First-principles data

r2SCAN run on clean Cu(110), recoil ejection of Cu from the surface, kick 25° from the outward normal at a random open azimuth to the Cu atom, which has 7 Cu-Cu bonds to the surface and is outermost, 0.72 nm² cell at 0 K finished: mean length of its Cu-Cu bonds to the surface (before the kick) = 2.48 Å, q(Cu) of the kicked atom (Bader partitioning, before recoil) = -0.01 e, mean Bader charge on the bonded Cu neighbors before the kick = -0.01 e